At the rev-vdW-DF2 level, CH3OH adsorbed on CH2CHCHCH2-precovered Ru(0001) with 2.0 CH2CHCHCH2 per nm² (surface cell area 1.02 nm²) (remark: this method missed its lab check on clean surfaces; it binds differently on the clean surface) shows an adsorption energy relative to that on the clean surface (positive = destabilized) of 0.19 eV.

According to optB88-vdW//rev-vdW-DF2, adsorbed MoO2I2 on Mo(321) with preadsorbed B at 16.2 atoms/nm² (surface cell area 1.11 nm²) (remark: the same calculation in rev-vdW-DF2 missed its lab check on clean surfaces; it may split as it lands; the search may have missed a lower arrangement of the layer; the clean surface was searched harder than the layer) has an adsorption energy relative to that on the clean surface (positive = destabilized) of 3.26 eV.